{"formula": "ZnMgSc2", "sg": "P4/mmm", "case": "using the Sc2AgZn cell parameters", "xc": "vdW-DF3-opt1", "near-Fermi-level density of states (DOS, window half-width ≈ 0.2 eV) [states/eV per atom]": 1.105, "mean Fermi speed [10⁵ m/s]": 2.109}
{"formula": "Ti7Al", "sg": "P4/mmm", "xc": "hybrid DFT (HSE06)", "remark": "doubtful: the average over energy may be far from the value at the Fermi level itself, and can even change the other way", "near-Fermi-level density of states (DOS, window half-width ≈ 0.2 eV) [states/eV per atom]": 0.750}